DFT results

Task: estimate the PBEsol result for CaIn2S4 in Fd-3m.
Answer: static dielectric constant 12.3

Task: estimate the r2SCAN+D3(BJ)-ATM result for K$_6$OPo$_2$ in P-3m1, No. 164.
Answer: static dielectric constant 8.2

Q: What does r2SCAN+D4 give for LiLa$_2$CuO$_2$S$_2$ in P-4m2, No. 115 (-0.8% biaxial strain in the (100) plane)?
A: The static dielectric constant is 17.3.

Task: estimate the PBEsol result for Al$_2$SSe$_2$ in Cm, No. 8 (remark: doubtful).
Answer: static dielectric constant 8.9

Task: estimate the PBEsol result for MgB$_2$GeO$_6$ in R-3, No. 148.
Answer: static dielectric constant 8.8

Task: estimate the LDA result for B2Cl3I3 in P-6 (remark: doubtful: it relaxed to a cell whose proportions differ from the given one's by over 8%).
Answer: static dielectric constant 3.8

Q: What does PBEsol give for InAsO4 in I41/a?
A: The static dielectric constant is 16.7.

Task: estimate the r²SCAN result for La$_2$SSeH$_2$ in P-3m1, No. 164.
Answer: static dielectric constant 14.7

Q: What does r2SCAN+D4 give for BeZnCd$_2$S$_4$ in P-42m, No. 111?
A: The static dielectric constant is 8.8.

Q: What does PBEsol give for Ca$_3$Ga$_2$O$_6$ in I4/mmm, No. 139 (at 6 GPa)?
A: The static dielectric constant is 36.5.

Q: What does PBEsol give for ordered Cd$_{0.25}$Zn$_{0.75}$Se in Pm, No. 6 (on the lattice of MgZn3Se4) (remark: doubtful)?
A: The static dielectric constant is 10.1.

Q: What does r²SCAN give for zinc-blende MgSe in F-43m?
A: The static dielectric constant is 6.7.